First-principles data

Within r2SCAN+rVV10, MoO2Cl2/hydroxylated m-ZrO2(-111), bridging OH density 4.5 nm⁻² (coverage 0.75 per nm², intact) (remark: a bond of the surface opens) is found to have a deformation energy of the surface of 1.53 eV, a deformation energy of the adsorbate of 2.12 eV, an interaction energy of the deformed adsorbate and surface of -6.32 eV, a nonlocal dispersion term of the adsorption energy of -0.50 eV, a zero-point energy change on adsorption of 0.03 eV and a highest harmonic wavenumber of the adsorbate of 954 cm-1.

Within r2SCAN+rVV10, ZnMe2 adsorbed on Si(111), with one H on each top Si atom (coverage 0.87 per nm², intact) is found to have a deformation energy of the surface of 0.00 eV, a deformation energy of the adsorbate of 0.00 eV, an interaction energy of the deformed adsorbate and surface of -0.25 eV and a nonlocal dispersion term of the adsorption energy of -0.18 eV.

HfCp(NMe2)3 adsorbed on hydroxylated hexagonal La2O3(0001), with 10.0 OH per nm² (coverage 0.83 per nm², intact) was studied in r2SCAN+rVV10 (remark: one of several forms of this termination; the surface is metastable, as it has a lower form), where its deformation energy of the surface equals 0.52 eV, its deformation energy of the adsorbate equals 0.98 eV, its interaction energy of the deformed adsorbate and surface equals -2.84 eV and its nonlocal dispersion term of the adsorption energy equals -0.90 eV.

Within r2SCAN+rVV10, 1,2,4-triazole adsorbed on bare RuO2(110) (coverage 0.85 per nm², intact) (remark: the slab's magnetism is unchecked; the slab's magnetism is probably much exaggerated) is found to have a deformation energy of the surface of 0.17 eV, a deformation energy of the adsorbate of 0.12 eV, an interaction energy of the deformed adsorbate and surface of -2.46 eV and a nonlocal dispersion term of the adsorption energy of -0.34 eV.

Within r2SCAN+rVV10, phenol adsorbed on TiN(111), with a full layer of NH in the places of the next N (coverage 1.08 per nm², intact) (remark: an idealized termination) is found to have a deformation energy of the surface of 0.11 eV, a deformation energy of the adsorbate of 0.15 eV, an interaction energy of the deformed adsorbate and surface of -0.85 eV and a nonlocal dispersion term of the adsorption energy of -0.40 eV.

HfI4 on an amorphous Al2O3 film surface with [OH] = 7.2 nm⁻² (coverage 0.90 per nm², intact) was studied in r2SCAN+rVV10 (remark: one small patch, and a learned potential made the glass; the surface is metastable, as it has a lower form; a bond of the surface opens), where its deformation energy of the surface equals 1.73 eV, its deformation energy of the adsorbate equals 2.85 eV, its interaction energy of the deformed adsorbate and surface equals -6.93 eV, its nonlocal dispersion term of the adsorption energy equals -0.77 eV, its zero-point energy change on adsorption equals 0.02 eV and its highest harmonic wavenumber of the adsorbate equals 165 cm-1.

3-hexyne adsorbed on amorphous SiO2 with 4.1 F per nm² (coverage 0.69 per nm², intact) was studied in r2SCAN+rVV10 (remark: one small patch, and a learned potential made the glass; the surface is metastable, as it has a lower form), where its deformation energy of the surface equals 0.01 eV, its deformation energy of the adsorbate equals 0.00 eV, its interaction energy of the deformed adsorbate and surface equals -0.60 eV and its nonlocal dispersion term of the adsorption energy equals -0.42 eV.

H2S adsorbed on GaN(10-10), with one F on each top Ga and one H on each top N (coverage 1.01 per nm², intact) was studied in r2SCAN+rVV10, where its deformation energy of the surface equals 0.03 eV, its deformation energy of the adsorbate equals 0.00 eV, its interaction energy of the deformed adsorbate and surface equals -0.55 eV, its nonlocal dispersion term of the adsorption energy equals -0.15 eV, its zero-point energy change on adsorption equals 0.06 eV and its highest harmonic wavenumber of the adsorbate equals 2687 cm-1.

MeSH adsorbed on a free monolayer of MoS2 (coverage 0.72 per nm², intact) was studied in r2SCAN+rVV10, where its deformation energy of the surface equals 0.00 eV, its deformation energy of the adsorbate equals 0.00 eV, its interaction energy of the deformed adsorbate and surface equals -0.27 eV, its nonlocal dispersion term of the adsorption energy equals -0.18 eV, its zero-point energy change on adsorption equals 0.02 eV and its highest harmonic wavenumber of the adsorbate equals 3136 cm-1.

Within r2SCAN+rVV10, SiMe2(NMe2)2 adsorbed on Si0.5Ge0.5(100)-(2×1), with one H on each dimer atom (coverage 0.82 per nm², intact) (remark: one random arrangement of the alloy) is found to have a deformation energy of the surface of 0.00 eV, a deformation energy of the adsorbate of 0.02 eV, an interaction energy of the deformed adsorbate and surface of -0.55 eV and a nonlocal dispersion term of the adsorption energy of -0.43 eV.

GaEt3 adsorbed on bare bixbyite In2O3(111) (coverage 0.56 per nm², intact) was studied in r2SCAN+rVV10, where its deformation energy of the surface equals 0.17 eV, its deformation energy of the adsorbate equals 0.60 eV, its interaction energy of the deformed adsorbate and surface equals -2.65 eV and its nonlocal dispersion term of the adsorption energy equals -0.67 eV.

Within r2SCAN+rVV10, EtSH adsorbed on hydroxylated monoclinic HfO2(001), with 7.6 bridging OH per nm² (coverage 0.95 per nm², intact) is found to have a deformation energy of the surface of 0.16 eV, a deformation energy of the adsorbate of 0.02 eV, an interaction energy of the deformed adsorbate and surface of -1.11 eV and a nonlocal dispersion term of the adsorption energy of -0.34 eV.

AlCl3 adsorbed on a bare MgO(100) slab (coverage 0.71 per nm², intact) was studied in r2SCAN+rVV10, where its deformation energy of the surface equals 0.89 eV, its deformation energy of the adsorbate equals 0.78 eV, its interaction energy of the deformed adsorbate and surface equals -4.57 eV, its nonlocal dispersion term of the adsorption energy equals -0.33 eV, its zero-point energy change on adsorption equals 0.04 eV and its highest harmonic wavenumber of the adsorbate equals 689 cm-1.

Within r2SCAN+rVV10, iPrOH adsorbed on bare anatase TiO2(101) (coverage 0.86 per nm², intact) is found to have a deformation energy of the surface of 0.23 eV, a deformation energy of the adsorbate of 0.04 eV, an interaction energy of the deformed adsorbate and surface of -1.56 eV and a nonlocal dispersion term of the adsorption energy of -0.29 eV.

Within r2SCAN+rVV10, HfCp2Cl2 adsorbed on bare Ru(0001) (coverage 0.99 per nm², intact) (remark: at best metastable, as a reacted form is lower in r2SCAN+rVV10) is found to have a deformation energy of the surface of 0.11 eV, a deformation energy of the adsorbate of 2.02 eV, an interaction energy of the deformed adsorbate and surface of -4.24 eV and a nonlocal dispersion term of the adsorption energy of -1.22 eV.

HfCp2Cl2 adsorbed on bare Mo(110) (coverage 0.89 per nm², intact) was studied in r2SCAN+rVV10 (remark: at best metastable, as a reacted form is lower in r2SCAN+rVV10), where its deformation energy of the surface equals 0.13 eV, its deformation energy of the adsorbate equals 1.54 eV, its interaction energy of the deformed adsorbate and surface equals -4.11 eV and its nonlocal dispersion term of the adsorption energy equals -1.09 eV.